| Compound | Space group | Case | Theory | Remark | Result |
|---|---|---|---|---|---|
| low-density amorphous InGaZnO₄ (5.53 g/cm³) | - | metal with a share of the trapped electrons at an O vacancy (charge 0) | r2SCAN ΔSCF | not checked against measurements; a learned potential made the glass; some sites may ionize in a larger cell; some sites include a lasting rearrangement of the glass | mean shift in Ga 2p core-electron binding energy (ΔCEBE) across 23 sites where the atom is gallium, measured from that element's average in the defect-free film -0.50 eV; minimum Ga 2p core-level binding-energy shift over 23 Ga sites (relative to the Ga mean in the defect-free film) -1.22 eV; shift in Ga 2p core-electron binding energy (ΔCEBE) from the Ga average of the film without defects, maximum of 23 gallium sites 0.27 eV; 1σ spread of the Ga 2p core-level binding-energy shift over 23 sites where that atom is Ga 0.33 eV; mean shift in In 3d core-electron binding energy (ΔCEBE) across 26 sites where the atom is indium, measured from that element's average in the defect-free film -0.30 eV; minimum In 3d core-level binding-energy shift over 26 In sites (relative to the In mean in the defect-free film) -1.34 eV |
| a-In-Ga-O (cation ratio In:Ga = 2:1) | - | Ga atom (with a share of the trapped electrons; neighbours O at 1.85, 1.87 and 1.92 Å; nearest metal In at 2.68 Å; 1.71 Å from the defect) at an O vacancy (charge 0; the missing O was bonded to 2 In and 2 Ga; nearest metals In at 1.7 Å, Ga at 1.7 Å, In at 2.1 Å, Ga at 2.9 Å and Ga at 3.6 Å) | r2SCAN ΔSCF | not checked against measurements; a learned potential made the glass; includes a lasting rearrangement of the glass | Ga 2p core-level shift (CLS) from the mean Ga binding energy in the pristine film -0.34 eV |
| a-In–Ga–Zn–O with cation ratio In:Ga:Zn = 1:1:4 | - | Ga atom (with a share of the trapped electrons; neighbours O at 1.93, 2.01, 2.01 and 2.08 Å; nearest metal Ga at 2.65 Å; 1.6 Å from the defect) at an O vacancy (charge 0; the missing O was bonded to 2 Ga and 2 Zn; nearest metals Ga at 1.5 Å, Ga at 1.6 Å, Zn at 2.5 Å, Zn at 2.8 Å and Zn at 3.3 Å) | r2SCAN ΔSCF | not checked against measurements; a learned potential made the glass; includes a lasting rearrangement of the glass | Ga 2p core-level shift (CLS) from the mean Ga binding energy in the pristine film -0.16 eV |
| 4H-SiC | - | Hᵢ-Ga_{Si} complex, 4H polytype, charge 0, on the Si site with 4 C at 1.89 to 1.90 Å, atom: Ga with 1 H at 1.70 Å and 4 C at 1.92 to 2.45 Å, part of the defect | PBEsol ΔSCF on r2SCAN geometries | such values missed their lab check, which had only other elements | ΔEB(Ga 2p) relative to Ga_Si (q = -1) 1.25 eV |
| amorphous Ga₂O₃ (a-Ga₂O₃) | - | Ga atom (neighbours O at 1.79, 1.88 and 1.88 Å; H at 1.62 Å; nearest metal Ga at 3.09 Å; 1.62 Å from the defect) at an O vacancy holding one H (charge +1; as H on metal; the missing O was bonded to 3 Ga; nearest metals Ga at 1.9 Å, Ga at 2.0 Å, Ga at 2.4 Å, Ga at 2.8 Å and Ga at 3.6 Å) | HSE06 ΔSCF on r2SCAN geometries | not checked against measurements; a learned potential made the glass; without the cell's charged background, about 0.2 eV higher per unit of positive charge | Ga 2p core-level shift (CLS) from the mean Ga binding energy in the pristine film 0.17 eV |
| amorphous Ga-Zn oxide (Ga:Zn = 1:2) | - | Ga atom (neighbours O at 1.81, 1.84, 1.89 and 1.96 Å; nearest metal Zn at 2.78 Å; 2.93 Å from the defect) at interstitial H (charge +1; as a hydroxyl; nearest metals Ga at 2.4 Å, Zn at 2.5 Å, Zn at 2.6 Å, Zn at 2.8 Å and Ga at 2.9 Å) | LAK ΔSCF on r2SCAN geometries | not checked against measurements; a learned potential made the glass; includes a lasting rearrangement of the glass; without the cell's charged background, about 0.2 eV higher per unit of positive charge | Ga 2p core-level shift (CLS) from the mean Ga binding energy in the pristine film 0.49 eV |
| zincblende GaAs | F-43m | Ga_{As}-Cu_{Ga} complex, charge -2, atom: Ga with 3 Ga at 2.40 Å and 1 Cu at 2.66 Å, part of the defect | HSE06 ΔSCF on r2SCAN geometries | such values missed their lab check, which had only other elements; one k-point can split like atoms by about 0.3 eV | ΔEB(Ga 2p) relative to the perfect crystal -1.36 eV |
| a-In–Ga–Zn–O with cation ratio In:Ga:Zn = 1:3:2 | - | Ga atom (with a share of the trapped electrons; neighbours O at 1.87, 1.92 and 1.93 Å; nearest metal Ga at 2.50 Å; 1.6 Å from the defect) at an O vacancy with one H 2.2 Å away (charge -1; as H on metal; the missing O was bonded to 3 Ga; the metals nearest to the vacant site are Ga at 1.6 Å, Ga at 1.6 Å, Ga at 2.5 Å, Ga at 3.2 Å and Ga at 3.3 Å) | r2SCAN ΔSCF | not checked against measurements; a learned potential made the glass; metals trap two of the electrons, and in HSE06 such forms are almost never as stable as charge +1; without the cell's charged background, about 0.2 eV higher per unit of positive charge | Ga 2p core-level shift (CLS) from the mean Ga binding energy in the pristine film 0.04 eV |
| amorphous Ga-Zn oxide (Ga:Zn = 2:1) | - | Ga atom (with a share of the trapped electrons; neighbours O at 1.87, 1.89 and 1.94 Å; nearest metal Ga at 2.43 Å; 1.31 Å from the defect) at an O vacancy (charge 0; the missing O was bonded to 3 Ga; nearest metals Ga at 1.3 Å, Ga at 1.8 Å, Ga at 2.9 Å, Zn at 3.4 Å and Ga at 3.5 Å) | r2SCAN ΔSCF | not checked against measurements; a learned potential made the glass; includes a lasting rearrangement of the glass | Ga 2p core-level shift (CLS) from the mean Ga binding energy in the pristine film -0.56 eV |
| a-In–Ga–Zn–O with cation ratio In:Ga:Zn = 2:3:1 | - | metal atom (of those within 4 Å) whose 1s level changes most at an O vacancy (charge +2) | r2SCAN ΔSCF | not checked against measurements; a learned potential made the glass; without the cell's charged background, about 0.2 eV higher per unit of positive charge; some sites include a lasting rearrangement of the glass | mean shift in Ga 2p core-electron binding energy (ΔCEBE) across 18 sites where the atom is gallium, measured from that element's average in the defect-free film 0.37 eV; minimum Ga 2p core-level binding-energy shift over 18 Ga sites (relative to the Ga mean in the defect-free film) -0.41 eV; shift in Ga 2p core-electron binding energy (ΔCEBE) from the Ga average of the film without defects, maximum of 18 gallium sites 1.05 eV; mean shift in In 3d core-electron binding energy (ΔCEBE) across 14 sites where the atom is indium, measured from that element's average in the defect-free film 0.50 eV; minimum In 3d core-level binding-energy shift over 14 In sites (relative to the In mean in the defect-free film) -0.25 eV; shift in In 3d core-electron binding energy (ΔCEBE) from the In average of the film without defects, maximum of 14 indium sites 1.05 eV |
| Al₂O₃/GaN(0001) | - | Ga atom (bonded to 4 N at 1.92 to 2.02 Å; 2.4 Å from the defect's centre; 3.5 Å into the GaN from the interface at the Ga face (0001) of GaN) at interstitial H (charge +1; 1.3 Å into the GaN from the interface at the Ga face (0001) of GaN) in a stack | HSE06 ΔSCF | atoms' shifts narrowly missed their lab check; one small model of the interface; the glass has partly ordered | Ga 2p core-level shift (CLS) from the mean binding energy inside the GaN in the absence of the defect 0.52 eV |
| pseudomorphic Al₀.₂₅Ga₀.₇₅N/GaN(0001) | - | Ga atom (bonded to 1 H at 1.83 Å and 4 N at 1.97 to 2.03 Å; bonded to the added H; 3.5 Å into the GaN from the interface at the Ga face (0001) of GaN) at interstitial H (charge -1; 2.9 Å into the GaN from the interface at the Ga face (0001) of GaN) in a stack | HSE06 ΔSCF | atoms' shifts narrowly missed their lab check; one small model of the interface; the alloy is an ordered stand-in | Ga 2p core-level shift (CLS) from the mean binding energy inside the GaN in the absence of the defect -0.67 eV |
| amorphous In-Ga-Zn oxide (In:Ga:Zn = 4:1:1) | - | Ga atom (neighbours O at 1.82, 1.86 and 1.86 Å; H at 1.65 Å; nearest metal In at 3.14 Å; 1.65 Å from the defect) at an O vacancy holding one H (charge +1; as H on metal; the missing O was bonded to 2 In, 1 Ga and 1 Zn; nearest metals Ga at 1.9 Å, In at 2.3 Å, Zn at 2.5 Å, In at 2.7 Å and In at 3.9 Å) | r2SCAN ΔSCF | not checked against measurements; a learned potential made the glass; without the cell's charged background, about 0.2 eV higher per unit of positive charge | Ga 2p core-level shift (CLS) from the mean Ga binding energy in the pristine film 0.28 eV |
| cubic GaP | - | Hᵢ-V_{P} complex, charge 0, atom: Ga with 3 P at 2.38 to 2.56 Å and 1 Ga at 2.81 Å, 2.0 Å from the defect | PBEsol ΔSCF on r2SCAN geometries | such values missed their lab check, which had only other elements; one k-point can split like atoms by about 0.3 eV | ΔEB(Ga 2p) relative to the perfect crystal -0.27 eV |
| amorphous InGaZn₄O₇ capped with amorphous HfO₂ | - | Ga atom (bonded to 3 O at 1.86 to 1.89 Å and 1 N at 1.93 Å; bonded to the added N; 0.4 Å into the amorphous InGaZn4O7 from the interface) at an O vacancy with added N (charge +1; 0.2 Å into the amorphous HfO2 from the interface) in a stack | HSE06 ΔSCF | atoms' shifts narrowly missed their lab check; one small model of the interface | Ga 2p chemical shift from the average binding energy in the bulk-like region of the amorphous InGaZn₄O₇ in the absence of the defect -0.26 eV |
| amorphous Ga-Zn oxide (Ga:Zn = 5:1) | - | Ga atom (with a share of the trapped electrons; neighbours O at 1.85, 1.89 and 2.01 Å; nearest metal Ga at 2.41 Å; 2.44 Å from the defect) at interstitial H (charge -1; as a hydroxyl; nearest metals Ga at 2.4 Å, Ga at 2.5 Å, Ga at 2.6 Å, Ga at 3.1 Å and Ga at 3.2 Å) | HSE06 ΔSCF on r2SCAN geometries | not checked against measurements; a learned potential made the glass; metals trap two of the electrons; includes a lasting rearrangement of the glass; without the cell's charged background, about 0.2 eV higher per unit of positive charge | Ga 2p core-level shift (CLS) from the mean Ga binding energy in the pristine film -0.29 eV |
| SiO2 on GaN(1-100) | - | Ga atom (bonded to 3 N at 1.86 to 1.88 Å; 0.0 Å from the defect's centre; 1.0 Å into the GaN from the interface) at a Ga dangling bond (backed by three N) (charge +1; 1.0 Å into the GaN from the interface) in a stack | r2SCAN ΔSCF on HSE06 geometries | atoms' shifts narrowly missed their lab check; one small model of the interface | Ga 2p core-level shift (CLS) from the mean binding energy inside the GaN in the absence of the defect 1.61 eV |
| a-In–Ga–Zn–O with cation ratio In:Ga:Zn = 1:2:1 | - | Ga atom (with a share of the trapped electrons; neighbours O at 1.88, 1.89 and 1.93 Å; nearest metal Zn at 2.51 Å; 1.76 Å from the defect) at an O vacancy (charge 0; the missing O was bonded to 2 In and 1 Ga; nearest metals Zn at 1.5 Å, Ga at 1.8 Å, In at 2.2 Å, In at 2.4 Å and In at 3.7 Å) | LAK ΔSCF on r2SCAN geometries | not checked against measurements; a learned potential made the glass | Ga 2p core-level shift (CLS) from the mean Ga binding energy in the pristine film -0.27 eV |
| amorphous InGaZn₄O₇ capped with amorphous Al₂O₃ | - | Ga atom (bonded to 3 O at 1.88 to 2.06 Å and 1 Zn at 2.38 Å; 1.7 Å from the defect's centre; 2.2 Å into the amorphous InGaZn4O7 from the interface) at an O vacancy (charge 0; 1.0 Å into the amorphous InGaZn4O7 from the interface) in a stack | PBEsol ΔSCF on HSE06 geometries | atoms' shifts narrowly missed their lab check; one small model of the interface; includes a wider rearrangement of the stack; atoms move off their sites | Ga 2p chemical shift from the average binding energy in the bulk-like region of the amorphous InGaZn₄O₇ in the absence of the defect -0.31 eV; initial-state Ga 2p CLS vs. the mean line of the defect-free a-InGaZn₄O₇ interior 0.20 eV; final-state shift ΔEFS(Ga 2p) vs. the mean line inside a-InGaZn₄O₇ without the defect -0.51 eV |
| a-Ga-Zn-O (cation ratio Ga:Zn = 1:1) | - | Ga atom (neighbours O at 1.81, 1.87 and 1.87 Å; H at 1.59 Å; nearest metal Zn at 2.93 Å; 1.59 Å from the defect) at an O vacancy holding one H (charge -1; as H on metal; the missing O was bonded to 2 Ga and 1 Zn; nearest metals Ga at 1.8 Å, Ga at 1.8 Å, Zn at 2.4 Å, Zn at 3.0 Å and Zn at 3.3 Å) | r2SCAN ΔSCF | not checked against measurements; a learned potential made the glass; metals trap two of the electrons; without the cell's charged background, about 0.2 eV higher per unit of positive charge | Ga 2p core-level shift (CLS) from the mean Ga binding energy in the pristine film -0.59 eV |
| amorphous InGaZnO₄ capped with amorphous HfO₂ | - | Ga atom (bonded to 4 O at 1.82 to 1.88 Å; 2.7 Å from the defect's centre; 5.8 Å into the amorphous InGaZnO4 from the other interface) at an O vacancy (charge +2; 6.5 Å into the amorphous InGaZnO4 from the interface) in a stack | r2SCAN ΔSCF on HSE06 geometries | atoms' shifts narrowly missed their lab check; one small model of the interface | Ga 2p chemical shift from the average binding energy in the bulk-like region of the amorphous InGaZnO₄ in the absence of the defect 0.78 eV |
| alpha-Al₂O₃ | - | Si_{Al}-Ga_{Al} complex, charge -1, atom: Ga with 6 O at 2.10 to 2.58 Å, part of the defect | HSE06 ΔSCF on r2SCAN geometries | such values missed their lab check, which had only other elements | ΔEB(Ga 2p) relative to Ga_Al (q = 0) -2.64 eV |
| a-In–Ga–Zn–O with cation ratio In:Ga:Zn = 3:2:1 | - | Ga atom (neighbours O at 1.83, 1.88 and 1.89 Å; H at 1.58 Å; nearest metal In at 3.07 Å; 1.58 Å from the defect) at an O vacancy holding two H (charge 0; as two H on metals; the missing O was bonded to 2 In and 2 Ga; nearest metals Ga at 1.6 Å, Ga at 1.9 Å, In at 2.9 Å, In at 3.4 Å and In at 3.5 Å) | LAK ΔSCF on r2SCAN geometries | not checked against measurements; a learned potential made the glass; includes a lasting rearrangement of the glass | Ga 2p core-level shift (CLS) from the mean Ga binding energy in the pristine film 0.11 eV |
| a-In-Ga-O (cation ratio In:Ga = 1:5) | - | Ga atom (neighbours O at 1.89, 1.90 and 1.92 Å; H at 1.54 Å; nearest metal Ga at 3.10 Å; 1.54 Å from the defect) at interstitial H (charge -1; as H on metal; nearest metals Ga at 1.5 Å, In at 2.5 Å, Ga at 2.8 Å, Ga at 2.9 Å and Ga at 3.2 Å) | LAK ΔSCF on r2SCAN geometries | not checked against measurements; a learned potential made the glass; usually not the lowest form at this charge; without the cell's charged background, about 0.2 eV higher per unit of positive charge | Ga 2p core-level shift (CLS) from the mean Ga binding energy in the pristine film -0.10 eV |